First-principles data

At the HSE06 hybrid DFT level, GaK2IO6 in Fm-3m, No. 225 shows a calculated direct gap Eg^dir of 0.45 eV.